DFT results

With HSE06 ΔSCF, we obtain for a Si atom (bonded to 3 O at 1.61 to 1.81 Å and 1 Si at 2.59 Å; 2.2 Å from the defect's centre; 2.0 Å into the amorphous SiO2 from the interface at the Si face (0001) of 4H-SiC) at an O vacancy with added 2 H (charge +2; 1.2 Å into the amorphous SiO2 from the interface at the Si face (0001) of 4H-SiC) in a stack of SiO2 on 4H-SiC(0001) and (000-1) (remark: atoms' shifts narrowly missed their lab check; one small model of the interface; the passivant doesn't stay bonded at the defect; the frozen core made Si's shifts 12% too large in test molecules) a core-level Si 2p binding-energy shift (relative to the same atom without the defect) of 0.79 eV.